Simulation summary

GaTaC in I4/mmm by DFT-r2SCAN => total magnetic moment per atom 0.0 μB/atom
Zn₇Hf₉ in Pm3̄m by DFT-r2SCAN => E_f -0.2 eV atom⁻¹
AuCoSe₂ in R3̄m by r2SCAN+rVV10 => total magnetic moment per atom 0.0 μB/atom
cubic distrontium silicide in Fm3̄m by DFT-r2SCAN => total magnetic moment per atom 0.0 μB/atom
Fr₂Te in P6₃/mmc, (112̄3) surface by r2SCAN+rVV10 => surface energy γ 0.3 J/m2
Sc2Sn3N4 in P3m1 by r2SCAN+rVV10 => E_f -0.9 eV atom⁻¹
Ti3Mn3SnGe2 in P-62m by DFT-r2SCAN => E_f -0.4 eV atom⁻¹
CrNiSi2 in Pbam by DFT-r2SCAN => average volume per atom 12 Å³ per atom